First-principles data

| compound | symmetry | system | method | remark | result |
|---|---|---|---|---|---|
| cubic ZnTe | - | aluminum-hydrogen pair (Al_{Zn}–H_{i}), lowest-energy configuration for each charge state | HSE06 | not checked against measurements | change in formation energy at a hydrostatic volume change of -1.5% (charge 0) 15 meV; change in formation energy at a hydrostatic volume change of +1.5% (charge 0) -18 meV; change in formation energy at -2% biaxial strain in the (001) plane in the most favourable orientation (charge 0) 23 meV; change in formation energy at +2% biaxial strain in the (001) plane in the most favourable orientation (charge 0) -18 meV; change in formation energy at -1% strain under uniaxial stress along [110] in the most favourable orientation (charge 0) -1 meV; change in formation energy at +1% strain under uniaxial stress along [110] in the most favourable orientation (charge 0) -10 meV |
| HfSiO4 | I41/amd | Al on Si's site next to Ti on Hf's site, charge +2, spin 3/2, about C1 symmetry, nucleus: O with 1 Al at 1.81 Å and 2 Hf at 2.20 to 2.37 Å, with the most spin | HSE06 | - | principal ¹⁷O hyperfine value (smallest in size) 26.1 MHz; principal ¹⁷O hyperfine value (middle in size) 26.7 MHz; principal ¹⁷O hyperfine value (largest in size) -99.9 MHz; core-polarization part of the isotropic ¹⁷O hyperfine coupling 35.4 MHz |
| Ag | Fm-3m | vanadium (V, which isn't a vacancy) on Ag's site next to a vacancy of Ag, in the lowest form on its migration path | RPBE | - | local moment on the solute 2.9 μB; change in the total moment from the defect 3.8 μB |
| Si | #227 | decohesion at a (100) layer of antimony atoms substituting for silicon, Γ_Sb = 1.69 nm⁻² (1 per 4 primitive 2D cells), cell charge q = 0, cleaved between atomic planes spaced by 1.36 Å | r2SCAN+rVV10 on r2SCAN geometries | not checked against measurements | change in the rigid work of separation per Sb atom (from the pure crystal's) -3.05 eV; peak traction (in rigid separation, estimated at r2SCAN's peak opening) 31.8 GPa; relative change in the peak traction (from the pure crystal's, estimated at r2SCAN's peak opening) -6.2 % |
| aqueous equilibrium [Ce(H2O)9]⁴⁺ + C10H12N2O8⁴⁻ ⇌ [Ce(C10H12N2O8)(H2O)2] + 7 H2O | - | ligand, in any protonation state: ethylenediaminetetraacetate | ωB97M-V/C-PCM//B3LYP-D4 with no outer waters | the same calculation in ωB97M-V/SMD missed its lab check | log10 of the binding constant at 25 °C 104.3 |
| HfN | #225 | free-standing (100) slab, 0.9 nm thick,, 4 atomic layers thick, [001] transport direction, T = 300 K | RPBE on rescaled r2SCAN geometries | not checked against measurements | ballistic conductance per width 11.5 G₀/nm; ballistic conductance per cross-sectional area 0.981 ×10¹⁵ S/m²; ratio to the bulk's ballistic conductance per area 0.942; ratio to the bulk's conductivity (at the same constant relaxation time) 0.740 |
| (101)-oriented α-cristobalite SiO2 with a single-silanol surface concentration of 4.9 × 10¹⁴ cm⁻² | - | C atom (in C6H17HfN2; bonded to 3 H and N; 3.2 Å above the adsorbate-free surface's top heavy atom) of the adsorbed product of the step O-Hf(NEtMe)3* + H2 → O-HfH(NEtMe)2* + HNEtMe (earlier: Hf(NEtMe)4 binds at O-H and loses NEtMe as HNEtMe), coverage 0.61 × 10¹⁴ cm⁻² | PBEsol ΔSCF on r2SCAN+rVV10 geometries | not checked against measurements; the product may have lower forms | core-level C 1s binding-energy shift (relative to C bonded to 3 H and N in gaseous Hf(NEtMe)4, a mean over 4 such atoms) 0.39 eV |
| the intermediate in the aqueous oxidation of the Si-Ge bond of Si(GeH3)(SiH3)(OH)-GeH3 (a cluster model of SiGe) by HO2⁻ | - | 3 further explicit waters, etchant at 1 mol/L, multistep oxidation; at this point: adduct | ωB97M-V/SMD//B3LYP-D4 | - | Si-Ge Wiberg bond order (bond to the leaving group) 0.63; intrinsic atomic orbital charge on the central Si 0.86 e; intrinsic atomic orbital charge on the leaving Ge -0.09 e |
| F diffusion along the Σ3(112)[1-10] symmetric tilt GB in fcc Al | - | - | RPBE | the same calculation in r2SCAN missed its lab check | migration barrier of the pair of substitutional F and a vacancy on Al sites (along [1-10]) 0.52 eV; migration barrier of the pair of substitutional F and a vacancy on Al sites (along [11-1]) 0.70 eV; migration barrier of the interstitial F (along [1-10]) 0.17 eV; migration barrier of the interstitial F (along [11-1]) 0.59 eV |
| reaction Ni(CH2CHCH2)(Cp)* → Ni(CH2CHCH2)* + (Cp)* on Ni/Si-terminated NiSi(010) (axes b < a < c) | - | - | optB88-vdW//rev-vdW-DF2 | the same calculation in rev-vdW-DF2 missed its lab check | activation barrier from the adsorbed reactant 0.17 eV; energy of the transition state relative to the gas-phase reactant -2.39 eV |
| hydrogen-terminated germanium (110) with one Ge-H bond per top-layer atom | - | etch step (*Ge)(*GeH)2Ge(CH3) + HCl(g) → (*Ge)(*GeH)GeCl(CH3) + *GeH2 (HCl breaking the Ge-Ge chain bond), A_cell = 1.36 nm² | HSE06-D3(BJ)//r2SCAN+rVV10 with a ωB97M-V cluster correction | not checked against measurements | adsorption energy before reaction (negative if bound) -0.13 eV; reaction energy (from the separated reactants to the product) 1.54 eV |
| InGaZnO4 (amorphous) | - | O atom (neighbours Ga at 1.86 Å (which has 5 O), Ga at 2.01 Å (5 O), In at 2.11 Å (5 O); H at 2.21 Å; 2.21 Å from the defect) at an O vacancy with one H 2.6 Å away (charge -1; as H on metal; the missing O was bonded to 1 In, 1 Ga and 1 Zn; the metals nearest to the vacant site are In at 1.5 Å, Ga at 1.6 Å, Ga at 2.6 Å, Ga at 3.5 Å and Ga at 3.6 Å) | r2SCAN | such values missed their lab check; a learned potential made the glass; the structure isn't a minimum in HSE06; metals trap two of the electrons, and in HSE06 such forms are almost never as stable as charge +1; the sign means little, as η is near 1 | quadrupole coupling C_Q of ¹⁷O -2.85 MHz; field-gradient asymmetry η 0.94 |
| Fe_6 cluster on the clean GaAs(110) surface | - | - | r2SCAN+rVV10 | this method missed its lab check; reactions weren't searched for, so a lower one may exist | energy of a form that breaks surface bonds, relative to the lowest intact form -2.07 eV |
| substitutional chlorine impurity (Cl_O) in amorphous In-Ga-Zn-O of composition In:Ga:Zn = 1:4:1 | - | site: O, original neighbors: Ga 1.85 Å, Ga 1.90 Å, Ga 2.13 Å, Zn 2.20 Å, Fermi level: CBM, reference states: ½Cl2 and ½O2 | r2SCAN | a learned potential made the glass; not checked against measurements; one site in one model; in a larger cell the conduction band may take its electrons | formation energy (charge -1) 3.42 eV |
| amorphous In-Ga oxide (In:Ga = 1:5) | - | O atom (bonded to 1 In and 2 Ga; 2.72 Å from the defect) at an O vacancy holding two H (charge +2; as one H on metal and a hydroxyl; the missing O was bonded to 1 In and 2 Ga; nearest metals Ga at 1.8 Å, Ga at 1.9 Å, In at 2.5 Å, Ga at 3.2 Å and Ga at 3.6 Å) | r2SCAN | such values missed their lab check; a learned potential made the glass | quadrupole coupling C_Q of ¹⁷O 4.42 MHz; field-gradient asymmetry η 0.64 |
| reaction ZrI4* + AlH2* → AlH2I* + ZrI3* on D023-ZrAl3(110) | - | - | non-spin-polarized r2SCAN+rVV10//rev-vdW-DF2 in VASP | the same calculation in rev-vdW-DF2 missed its lab check; these minima needn't be the lowest | forward barrier from the local minimum just before the transition state 0.517 eV; reverse barrier from the local minimum just after the transition state 0.118 eV |
| cleavage of the Si–O bond by aqueous F⁻ in the Si(OH)2F-OSi(OH)3 cluster model of SiO2 | - | 1 M etchant, 2 more waters treated explicitly, associative channel | LC-ωPBE-D3(BJ)/SMD//B3LYP-D4 | this method missed its lab check | Gibbs energy barrier at 25 °C (largest rise from the reactants or any minimum reached first) 65.2 kJ/mol; log10 of the Eyring rate per bond in s⁻¹ (25 °C, 1 mol/L of etchant) 1.4 |
| amorphous multicomponent oxide with In, Ga and Zn cations in a mole ratio of 3:1:2 | - | In atom (bonded to 5 O; to 6 O without the defect; 2.35 Å from the defect) at an O vacancy (charge +2; the missing O was bonded to 4 In; nearest metals In at 2.3 Å, In at 2.4 Å, In at 2.5 Å, In at 2.6 Å and Ga at 3.5 Å) | HSE06 on r2SCAN geometries | such values missed their lab check, which had only other elements; a learned potential made the glass | quadrupole coupling C_Q of ¹¹⁵In -142 MHz |
| entrance-channel complex of the protolysis ScBr3(g) + CH3C(O)OH(g) → Sc(CH3C(O)O)Br2(g) + HBr(g) | - | multiplicity = 1 | ωB97X-D3(BJ) | - | H-Br distance (bond that the reaction forms) 2.24 Å; H-Br Mayer bond order (bond that the reaction forms) 0.16 |
| homogeneous gas-phase protolytic reaction between SiBr2(NH2)2 and NH3 producing SiBr(NH2)3 and HBr | - | - | transition-state theory with Eckart tunneling on r2SCAN-D4//ωB97X-D3(BJ) | the same calculation in ωB97M-V missed its lab check on rates; a lower saddle may exist | log10 of the rate constant in cm³ molecule⁻¹ s⁻¹ (100 °C, high-pressure limit) -13.5; log10 of the rate constant in cm³ molecule⁻¹ s⁻¹ (200 °C, high-pressure limit) -13.0; log10 of the rate constant in cm³ molecule⁻¹ s⁻¹ (300 °C, high-pressure limit) -13.0; log10 of the rate constant in cm³ molecule⁻¹ s⁻¹ (400 °C, high-pressure limit) -13.1 |
| the aqueous cleavage of the Si-Si bond of Si(OH)3-SiH2F (a cluster model of silicon) by HF2⁻ | - | 3 further explicit waters, etchant at 1 mol/L, associative path | ωB97M-V/SMD//B3LYP-D4 | this method missed its lab check | electronic energy of the reactant complex relative to the separated reactants -58.8 kJ/mol; electronic energy of the first transition state relative to the separated reactants (Si-F forms) -31.9 kJ/mol; electronic energy of the first intermediate relative to the separated reactants (adduct) -53.2 kJ/mol; electronic energy of the second transition state relative to the separated reactants (Si-Si breaks) -17.3 kJ/mol; electronic energy of the second intermediate relative to the separated reactants (with the bond broken and a new group on the center) -44.3 kJ/mol; electronic energy of the third transition state relative to the separated reactants (H transfer) -28.1 kJ/mol |
| amorphous multicomponent oxide with In, Ga and Zn cations in a mole ratio of 5:1:3 | - | Zn atom (bonded to 5 O; to 4 O without the defect; 2.74 Å from the defect) at interstitial H (charge +1; as a hydroxyl; nearest metals In at 2.5 Å, In at 2.6 Å, Zn at 2.6 Å, In at 2.7 Å and Zn at 2.7 Å) | HSE06 on r2SCAN geometries | such values missed their lab check; a learned potential made the glass | quadrupole coupling C_Q of ⁶⁷Zn 24.1 MHz |
| aqueous scission of the Si-Si bond in Si(OH)2-Si by water, assisted by H3PO4, on the edge of a 10-atom silicon cage terminated with H, a cluster model of Si (100) | - | 1 M etchant, 3 more waters treated explicitly, associative channel | ωB97M-V/SMD//B3LYP-D4 | this method missed its lab check | electronic energy of the reactant complex relative to the separated reactants -44.3 kJ/mol; electronic energy of the first transition state relative to the separated reactants (Si-O forms) -2.1 kJ/mol; electronic energy of the first intermediate relative to the separated reactants (adduct) -5.8 kJ/mol; electronic energy of the second transition state relative to the separated reactants (Si-Si breaks and H transfer) 24.7 kJ/mol; electronic energy of the second intermediate relative to the separated reactants (with the bond broken and a new group on the center) 11.0 kJ/mol; electronic energy of the third transition state relative to the separated reactants (H transfer) 18.2 kJ/mol |
| (100)-(2×1) Si0.5Ge0.5 with one F on each dimer atom | - | etch step F(g) → F (on the site's own Ge), with the surface's Ge-F parted, and Si-F formed (the first reaction of F• near the Ge-Si back bond of (*Si)GeF3; once the site has reacted with 2 F2), initial Ge site coordination: 3 F at 1.70/1.74/1.75 Å + 1 Si at 2.38 Å, A_cell = 1.22 nm² | r2SCAN+rVV10 | its electronic state is in doubt; one random arrangement of the alloy | zero-point correction to the reaction energy (from the separated reactants to the product) 0.06 eV |